crystal & symmetry & system & experimental value & functional & remark & result \\
\hline
the gas-phase dissociative electron attachment e⁻ + AlMe(CF3) → AlMe + CF3⁻ & - & - & - & CCSD(T)//ωB97X-D3(BJ) & not checked against measurements & Eth (thermochemical, 0 K) 0.06 eV \\
gas-phase ion-pair formation e⁻ + Zr(OtBu)2 → Zr(OtBu)⁺ + OtBu⁻ + e⁻ & - & - & - & B2GP-PLYP-D3(BJ)//ωB97X-D3(BJ) & not checked against measurements & Eth (thermochemical, 0 K) 9.03 eV \\
zincblende cadmium(II) sulfide & F4̄3m & Al_Cd & CdS (P63mc): defect level below the conduction band 0.03 eV (for Al, donor, on Cd site), defect level below the conduction band 0.03 eV (for Al, donor, Cd site) & DD-RSH-CAM + a hydrogenic model with r²SCAN's band mass & this method missed its lab check & donor level (+/0) above Ev 2.65 eV; donor level (+/0) below Ec 0.03 eV \\
free-standing monolayer phosphorene with an Cl adatom & - & - & - & HSE & such values missed their lab check & donor level (+/0) above Ev 0.27 eV; donor level (+/0) below Ec 1.33 eV; ε(+1/0) − E_vac -5.19 eV; acceptor level (0/-) above Ev 1.15 eV; acceptor level (0/-) below Ec 0.45 eV; ε(0/-1) − E_vac -4.31 eV \\
gaseous AlC4H12N in the saturated vapor over solid Al2(NEt2)2H4 & - & molecular crystal, space group P21/c, Z = 2 in the primitive cell & - & rev-vdW-DF2 & this method missed its lab check on differences between like compounds; melting and decomposition are ignored; this method overstates metal-organics' vapor pressures, on average over tenfold; a very soft mode may overstate the entropy and pressure; this functional's sublimation energies depend on the pseudopotentials & molar fraction at a saturation vapour pressure of 1 Torr 3.6e-09 \\
gaseous tetrakis(ethylmethylamido)zirconium (Zr(NEtMe)4) & - & Zr atom (bonded to 4 N), isolated-molecule calculation & - & r²SCAN on r²SCAN+rVV10 geometries & - & atoms-in-molecules (AIM) charge on Zr in the ground state 2.33 e; QTAIM charge of Zr in the presence of the core hole, including the hole's charge 2.23 e \\
polar orthorhombic Hf₀.₅Zr₀.₅O₂ (space group 29) with cation-site Ba at 3.12% and compensating O vacancies on 1.56% of the O sublattice & - & (111) film, εxx = εyy = +2%, single SQS cell (Zr₁₆Hf₁₅BaO₆₃) & - & r²SCAN & not checked against measurements & tr(ε^S)/3 (static, relative) 26.9; out-of-plane static relative permittivity of the film, strain-clamped 24.9; mean electronic dielectric constant 4.83; static k value along the long a-axis at fixed strain 22.3; static dielectric constant along b at fixed strain 28.7; static dielectric constant along the polar c axis at fixed strain 29.6 \\
aqueous cleavage of the Si-O bond of Si(OH)2-O in the ring Si(OH)2O(Si(OH)2O)3 (a cluster model of SiO2) by H3PO4 & - & 3 additional explicit H₂O, etchant at 1 mol L⁻¹, alternative pathway (associative) rather than the lowest found & - & ωB97M-V/C-PCM//B3LYP-D4 & this method missed its lab check & effective activation Gibbs energy at 25 °C (maximum rise above the lowest preceding minimum, reactants included) 63.6 kJ mol⁻¹ \\